Q: What does r2SCAN meta-GGA give for a self-supporting film (orientation (100), thickness 0.44 nm) of tantalum nitride (TaN) in Fm3̄m, cubic (2-monolayer film, J ∥ [011], 300 K) (remark: not checked against measurements)?
A: The ballistic conductance per width (Fermi level shifted by -0.2 eV) is 9.56 G₀/nm, the ballistic conductance per width (Fermi level shifted by -0.1 eV) is 9.92 G₀/nm, the ballistic conductance per width (Fermi level shifted by +0.1 eV) is 10.7 G₀/nm and the ballistic conductance per width (Fermi level shifted by +0.2 eV) is 10.8 G₀/nm.

Q: What does r2SCAN meta-GGA give for a free-standing 3.09 nm thick (100) film of OsSi in Pm-3m (21 atomic layers, both faces Si-terminated, 300 K, current along [010]) (remark: not checked against measurements; magnetic here, unlike the bulk, perhaps spuriously; functionals differ widely on its moments; another spin state competes)?
A: The ballistic conductance per width is 17.4 G₀/nm, the ballistic conductance per cross-sectional area is 0.436 ×10¹⁵ S/m², the ratio to the bulk's ballistic conductance per area is 1.01, the ratio to the bulk's conductivity (at the same constant relaxation time) is 0.654 and the share of the ballistic conductance in the better-conducting spin channel is 50 %.

Q: What does r2SCAN meta-GGA give for a self-supporting film (orientation (110), thickness 1.06 nm) of Os-Al compound OsAl in Pm3̄m, cubic (5-monolayer film, J ∥ [001], 300 K) (remark: not checked against measurements)?
A: The ballistic conductance per width is 15.5 G₀/nm, the ballistic conductance per cross-sectional area is 1.14 ×10¹⁵ S/m², the ratio to the bulk's ballistic conductance per area is 0.903 and the ratio to the bulk's conductivity (at the same constant relaxation time) is 0.650.

Task: estimate the PBEsol + non-self-consistent spin-orbit coupling on rescaled r2SCAN geometries result for a self-supporting film (orientation (001), thickness 0.59 nm) of tantalum arsenide (TaAs) in I4₁md, tetragonal (4 atomic planes, different top and bottom terminations (top: Ta), ordered array of 8.4 O adatoms per nm² on the upper surface, at 300 K, current flow in the better-conducting in-plane ⟨100⟩ direction) (remark: not checked against measurements).
Answer: ballistic conductance per width 4.28 G₀/nm, ballistic conductance per cross-sectional area 0.570 ×10¹⁵ S/m², ratio to the bulk's ballistic conductance per area 17.3 and ratio to the bulk's conductivity (at the same constant relaxation time) 24.2